{"compound": "Tl5SrTiVS8", "space_group": "P21212", "method": "r2SCAN+rVV10", "formation energy from the elements [eV/atom]": -1.03}
{"compound": "ZnInGaAsPS", "space_group": "Cm", "method": "r2SCAN meta-GGA", "formation energy from the elements [eV/atom]": -0.55}
{"compound": "RaCu₂O₄", "space_group": "Cmmm", "method": "r2SCAN+U", "formation energy from the elements [eV/atom]": -1.38}
{"compound": "MnAl4C2", "space_group": "C2/m", "method": "r2SCAN meta-GGA", "formation energy from the elements [eV/atom]": -0.06}
{"compound": "Sc₆In₂O", "space_group": "Fm3̄m", "method": "r2SCAN meta-GGA", "formation energy from the elements [eV/atom]": -1.04}
{"compound": "Mg₃Mo₅Rh₄", "space_group": "P4/mmm", "method": "r2SCAN meta-GGA", "formation energy from the elements [eV/atom]": -0.24}
{"compound": "HgV₂O₆", "space_group": "C2/m", "method": "r2SCAN+D4", "formation energy from the elements [eV/atom]": -2.09}
{"compound": "ReGaGe", "space_group": "I4mm", "method": "r2SCAN+rVV10", "formation energy from the elements [eV/atom]": -0.07}
{"compound": "LaNiC", "space_group": "P4₂/mmc", "method": "r2SCAN meta-GGA", "formation energy from the elements [eV/atom]": -0.33}
{"compound": "SnF₃", "space_group": "P6/mmm", "method": "r2SCAN+rVV10", "formation energy from the elements [eV/atom]": -2.43}
{"compound": "AgHg₃Cl₃", "space_group": "P4/mmm", "method": "HSEsol", "formation energy from the elements [eV/atom]": -0.43}
{"compound": "ZnBeSi₂N₄", "space_group": "I4̄", "method": "r2SCANh", "formation energy from the elements [eV/atom]": -1.15}
{"compound": "PrRu4B4", "space_group": "P42/n", "method": "DFT-LDA", "formation energy from the elements [eV/atom]": -0.45}
{"compound": "MnB₄", "space_group": "Pnnm", "method": "r2SCAN meta-GGA", "formation energy from the elements [eV/atom]": -0.23}
{"compound": "Ta₂V₄O₉", "space_group": "P3c1", "method": "r2SCAN+U", "formation energy from the elements [eV/atom]": -2.67}
{"compound": "Be4TeSe3", "space_group": "P-43m", "method": "r2SCAN+rVV10", "formation energy from the elements [eV/atom]": -0.79}